Calculations on hexagonal Zr2N2Te (P6_3/mmc) with HSE yield a calculated Eg of 0.0 eV.